Calculated properties

## reaction Rh(cod)(Cp)* → Rh(cyclo[CCH2CH2CHCHCH2CH2CH])(Cp)* + H* on Rh(211) precovered with 11.2 H per nm², 1.78 nm² cell, cod: 1,5-cyclooctadiene
rev-vdW-DF2 results
remark: the barrier may be too high, as the path starts above the reactants' lowest state
C–H distance in the transition state, breaking bond: 1.55 Å
absolute value of the transition-state imaginary frequency, frozen slab: 769 1/cm
Bader charge on the adsorbate in the transition state (net): -0.10 e
ZPVE correction to the forward barrier height: -0.23 eV

## hydroxylated monoclinic HfO2 (001) facet with 7.6 μ-OH groups per nm², surface O atom (bonded to H and 2 Hf; accepting an H bond from O, donating an H bond to O; 0.2 Å below the adsorbate-free surface's top heavy atom) beside reacted hexafluoroacetylacetone (enol) (split into C5HF6O2 (on Hf) and H (on O)), at a coverage of 0.95/nm²
r2SCAN+rVV10 results
remark: other products may be lower
interatomic distance between bonded O and H atoms: 0.99 Å
O-Hf bond length (min): 2.13 Å
d_max(O–Hf): 2.14 Å
accepted H-bond length (H···acceptor, O donor): 1.77 Å
donated H-bond length (H···O): 1.66 Å

## reaction [CH3][N]1[Si]2[N]([CH3])[C]12[CH3]* → cyclo[C(CH3)(NCH3)N(CH3)Si]* on Ni/Si-terminated NiSi(010) (axes b < a < c)
harmonic transition-state theory on rev-vdW-DF2 results
remark: this method missed its lab check on barriers; further bonds break past the saddle
log10 k_f(200 °C) in s⁻¹: 7.8
log10 k_f(300 °C) in s⁻¹: 8.3
log10 k_f(400 °C) in s⁻¹: 8.7

## rutile TiO2 (P4_2/mnm, No. 136), Pd_Ti, charge -2, spin 1, about D2h symmetry, nucleus: Ti with 6 O at 1.86 to 2.03 Å, 3.53 Å from the atom with the most spin, mean of 4 alike
PBEsol on HSE06 geometries results
remark: hardly checked against measurements for such a metal; the orbital term is left out, and may be large
A_dip(⁴⁷Ti) (A∥ = A_iso + 2A_dip): 0.41 MHz

## InGaZnO4 (P2/m, No. 10), Co_Ga, Ga and Zn ordered in rows, charge -1, spin 3/2, about Cs symmetry, nucleus: Co with 5 O at 2.00 to 2.26 Å, part of the defect and with the most spin
r2SCAN on HSE06 geometries results
remark: not checked against measurements
⁵⁹Co NQCC: -55.2 MHz

## gaseous SiH2(OEt)2, name: diethoxysilane
binary-encounter-Bethe (BEB) theory on G0W0 levels//ωB97X-D3(BJ) results
remark: this method missed its lab check
total electron ionization (EI) cross-section maximum: 18.6 Å²

## near-interface Ge vacancy, HfO2/SiO2 on (001) Si0.75Ge0.25 strained to the Si lattice, 1.7 Å into Si0.75Ge0.25 from interface 4, lower (001) face of Si0.75Ge0.25 against SiO2, site bonded to 4 Si
HISS results
remark: one site in one model; one charge is only metastable; the defect moves or rebonds away from this site; includes a wider rearrangement of the stack; the same calculation in HSE06 missed its lab check
Fermi level position above the Si0.75Ge0.25 VBM where the stable charge state changes between +1 and 0: -0.92 eV
Fermi level position above the Si0.75Ge0.25 VBM where the stable charge state changes between 0 and -2: 1.56 eV
Fermi level position above the Si0.75Ge0.25 VBM where the stable charge state changes between -1 and -2: 1.55 eV

## WC (P-6m2, No. 187), Cl bound to the W vacancy, V_W-trapped Cl, 5 W/5 C coordination, host C relaxed away from lattice sites, V_W formation counted, referenced to Cl2(g) and pure W
PBEsol on rescaled r2SCAN geometries results
remark: not checked against measurements
solution energy E_sol excluding zero-point energy: 8.23 eV
heat of solution with the ZPE correction calculated in r2SCAN: 8.28 eV

## formation of [In(H2PO4)3(H2O)3] from [In(H2PO4)2(H2O)4]⁺ and H2PO4⁻ in aqueous solution with loss of H2O, ligand, in any protonation state: phosphate
r2SCAN-D4/SMD//B3LYP-D4 with no outer waters results
remark: the same calculation in ωB97M-V/SMD missed its lab check; the method's mean absolute error on like measurements is 10.1 log units
log10 of the stability constant at 25 °C: 10.2

## near-interface V_O–F complex for SiO2 on Si0.75Ge0.25(110) pseudomorphically strained to Si, z = 0.3 Å into amorphous SiO2, with z = 0 at interface 1
r2SCAN results
remark: one site in one model; not checked against measurements
E_b(F) at constant q = 0 (vs. free F atom, E_b > 0 means bound): 4.08 eV
fluorine binding energy referenced to the free atom (Fermi energy at the Si0.75Ge0.25 valence-band maximum, positive if favourable): 4.45 eV
binding energy with respect to free atomic fluorine for a mid-gap Fermi level in Si0.75Ge0.25 (positive means favourable): 4.17 eV
F binding energy E_b (free-atom reference, positive if bound, E_F at the Si0.75Ge0.25 CBM): 4.23 eV

## CoSi2(111) (bare, Si-Co-Si termination), Cl atom (in Cl2MoO; bonded to Mo, and to Si of the surface) of reacted MoOCl4 (split into Cl2MoO (on Co and Si), Cl (on Si) and Cl (on Co and Si)), at a coverage of 0.91/nm²
RPBE ΔSCF on r2SCAN+rVV10 geometries results
remark: not checked against measurements; other products may be lower
Cl 2p3/2 BE shift (after adding the work function of the surface without adsorbates, reference: Cl attached to Mo in MoOCl4 vapor): -2.18 eV

## β-Si3N4 (P6_3/m, No. 176), P_N, P at the 6h N site, relaxed off-centre, charge -2, free-carrier scattering excluded, defect density 1×10²⁰ cm⁻³
HSE06 (partly with r2SCAN force constants) + T-matrix and Boltzmann transport results
remark: the same calculation in r2SCAN missed its lab check on dopants that give free carriers; this method makes the pure crystal's conductivity far too high
average defect scattering rate of 2 THz phonons from mass contrast alone: 0.051 ns⁻¹
average defect scattering rate of 3 THz phonons from mass contrast alone: 0.46 ns⁻¹
average defect scattering rate of 4 THz phonons from mass contrast alone: 1.2 ns⁻¹
average defect scattering rate of 6 THz phonons from mass contrast alone: 25 ns⁻¹
average defect scattering rate of 8 THz phonons from mass contrast alone: 36 ns⁻¹
average defect scattering rate of 12 THz phonons from mass contrast alone: 29 ns⁻¹

## amorphous indium gallium oxide with an atomic In:Ga ratio of 1:2, O atom (of a hydroxyl; neighbours Ga at 2.09 Å (which has 5 O), In at 2.23 Å (5 O), In at 2.35 Å (6 O); H at 1.007 Å; 1.01 Å from the defect) at interstitial H (charge +1; as a hydroxyl; nearest metals Ga at 2.3 Å, In at 2.4 Å, In at 2.6 Å, Ga at 2.7 Å and In at 2.9 Å), broadening = 1 eV, energy calibrated to expt. ZnO peak
LAK with a full core hole on r2SCAN geometries results
remark: such values missed their lab check; a learned potential made the glass
O K-edge XANES onset energy at σ = 0.25 Mb: 533.19 eV
center of mass of the O K-edge XAS spectrum between 528 and 548 eV: 539.61 eV
E_peak (O K-edge XAS, peak 1 of 3): 534.4 eV
energy of the 2nd of 3 peaks in the O K-edge XANES: 536.5 eV
O K-edge XANES peak position (peak 3 of 3): 540.2 eV

## sp²-bonded amorphous BN with a single Sr interstitial, defect charge +2, E_F at mid-gap, mean over cells (lowest-energy site in each)
DD-PBE0 on r2SCAN geometries results
remark: not checked against measurements; the glass is a bond-switching model; the glass settled further in some cells
incorporation energy relative to an isolated Sr atom: -4.30 eV

## ordered Hf0.5Zr0.5O2 (Pc, No. 7), W_Hf, polar orthorhombic phase, Hf and Zr in alternate (001) planes, charge -1, spin 3/2, about C1 symmetry, nucleus: Zr with 7 O at 2.05 to 2.24 Å, 3.41 Å from the atom with the most spin
DD-PBE0 on HSE06 geometries results
remark: hardly checked against measurements for such a metal; the isotropic part lacks core polarization
⁹¹Zr anisotropic hyperfine coupling constant b (A∥ = a + 2b): 0.27 MHz

## amorphous gallium zinc oxide with an atomic Ga:Zn ratio of 2:1, Ga atom (bonded to 4 O; 3.74 Å from the defect) at interstitial H (charge -1; as a hydroxyl; nearest metals Ga at 2.4 Å, Zn at 2.7 Å, Ga at 2.8 Å, Ga at 3.0 Å and Ga at 3.0 Å)
HSE06 on r2SCAN geometries results
remark: such values missed their lab check; a learned potential made the glass; metals trap two of the electrons
⁷¹Ga quadrupole coupling constant (C_Q): 18.4 MHz